DFT results

gallium tin tantalum oxide GaSnTaO₆ (Pna2₁)
functional: r2SCAN+rVV10
volume: 11.0 Å³ per atom